First-principles data

CoNi₄Ag₃ (No. 65) | DFT-PBEsol | density of states within about 0.2 eV of the Fermi level 1.253 states/eV per atom | spin polarisation near the Fermi level -74.24 % | largest spin moment on one atom 1.866 μB